r2SCAN gives the (112̄0) facet of Co₃Cu₂Al₂ [R3m, #160] (6.5 Å film) a surface energy γ of 1.6 J/m².
PET-OMat-S (machine-learned potential) predicts that Ag₆P₂TeS₇ [Pm, #6] has an E_f of -0.2 eV atom⁻¹.
r2SCAN-L gives Co_Si in Hf₃Si₂ [P4/mbm, #127] (1 in 12) (remark: doubtful: it includes the strain energy of another functional's geometry) a substitution energy of 1.7 eV.
B3LYP gives Ca₂SnSiO₆ [C2/m, #12] an atomic volume of 11 A^3/atom.